DFT results

| compound | symmetry | functional | result |
|---|---|---|---|
| CaMgBiCl | R-3m | rVV10 | C13 24.78 GPa; C33 64.04 GPa; C44 24.00 GPa; isotropic Poisson ratio (VRH) 0.278 |
| CsNaZn2P2 | P-3m1, no. 164 | PBEsol | C13 13.80 GPa; C33 48.04 GPa; C44 18.28 GPa; isotropic Poisson ratio (VRH) 0.224; isotropic aggregate VP 4.386 km s⁻¹; polycrystalline shear wave velocity 2.617 km s⁻¹ |
| AgBiOSe | P4/nmm, no. 129 | PBEsol | C13 57.86 GPa; C33 100.5 GPa; C44 36.04 GPa; isotropic Poisson ratio (VRH) 0.306; isotropic aggregate VP 3.793 km s⁻¹; polycrystalline shear wave velocity 2.004 km s⁻¹ |
| Ca2SrO3 | P-3m1, no. 164 | PBEsol | C13 61.96 GPa; C33 200.1 GPa; C44 74.91 GPa; isotropic Poisson ratio (VRH) 0.229; isotropic aggregate VP 7.032 km s⁻¹; polycrystalline shear wave velocity 4.171 km s⁻¹ |
| Nb2Mn | I4/mmm, no. 139 | HSE06 | C13 140.9 GPa; C33 343.3 GPa; C44 99.52 GPa; isotropic Poisson ratio (VRH) 0.296; isotropic aggregate VP 6.389 km s⁻¹; polycrystalline shear wave velocity 3.442 km s⁻¹ |
| Na4BaP2 | R-3m | WC | C13 14.52 GPa; C33 48.84 GPa; C44 16.83 GPa; isotropic Poisson ratio (VRH) 0.243; isotropic aggregate VP 4.506 km s⁻¹; polycrystalline shear wave velocity 2.627 km s⁻¹ |
| LaAg2Zn | R-3m | PBEsol | C13 50.33 GPa; C33 82.04 GPa; C44 25.34 GPa; direction-averaged Drude plasma frequency 5.058 eV; ab-plane unscreened plasma frequency 5.793 eV; ωp ∥ c 3.105 eV |
| MgPbSe2 | P-3m1 | PBEsol | C13 38.62 GPa; C33 117.3 GPa; C44 37.07 GPa; isotropic Poisson ratio (VRH) 0.283; isotropic aggregate VP 3.846 km s⁻¹; polycrystalline shear wave velocity 2.116 km s⁻¹ |
| LuCoH6 | R-3m, no. 166 | LDA | C13 52.96 GPa; C33 163.8 GPa; C44 51.49 GPa; isotropic Poisson ratio (VRH) 0.240; isotropic aggregate VP 4.930 km s⁻¹; polycrystalline shear wave velocity 2.884 km s⁻¹ |
| Be2CuGaTe4 | I-42m | LDA | C13 47.14 GPa; C33 94.87 GPa; C44 44.97 GPa; isotropic Poisson ratio (VRH) 0.267; isotropic aggregate VP 4.333 km s⁻¹; polycrystalline shear wave velocity 2.442 km s⁻¹ |
| ordered Ga0.5Al0.5N | R3m, no. 160 | PBEsol | C13 84.89 GPa; C33 415.8 GPa; C44 96.68 GPa; isotropic Poisson ratio (VRH) 0.259; empirical Vickers hardness estimate 16.95 GPa; isotropic aggregate VP 8.531 km s⁻¹ |
| CaYPd2 | P4/mmm | HSE06 | C13 36.74 GPa; C33 104.5 GPa; C44 22.02 GPa; isotropic Poisson ratio (VRH) 0.309; isotropic aggregate VP 3.901 km s⁻¹; polycrystalline shear wave velocity 2.051 km s⁻¹ |